DFT results

Au1 La1 Te1 (P4/nmm); PET-OMat-S (machine-learned potential); formation energy -1.17 eV atom⁻¹
C1 Ge3 (P-4m2); HSE06 (remark: doubtful: it includes the strain energy of another functional's geometry); formation energy 0.57 eV atom⁻¹
Ga1 In2 Rh2 Ru1 (I4/mmm); PET-OMat-S (machine-learned potential); formation energy -0.32 eV atom⁻¹
Sc1 Zn2 (P6/mmm); PBEsol; formation energy -0.38 eV atom⁻¹
Al1 Ir1 Ta1 (I4mm); RPA@r²SCAN; formation energy -0.65 eV atom⁻¹
Cs1 K1 Li2 Se4 Zr1 (P2); r²SCAN+SOC; formation energy -1.52 eV atom⁻¹
Hf1 Pt2 S3 Se3 (Cm); HSE06+D3(BJ); formation energy -0.84 eV atom⁻¹
Ge1 Pd1 S3 (C2/m); r²SCAN+rVV10; formation energy -0.50 eV atom⁻¹
Fe2AsPTe2 (P-1); r²SCAN+rVV10; formation energy -0.20 eV atom⁻¹
Al6P2As3Sb (Pmm2); r²SCAN+rVV10; formation energy -0.56 eV atom⁻¹
MoGeAs (P4/nmm); MS0; formation energy -0.07 eV atom⁻¹
NaInPbO4 (I-4); SCAN (remark: doubtful: it includes the strain energy of another functional's geometry); formation energy -1.25 eV atom⁻¹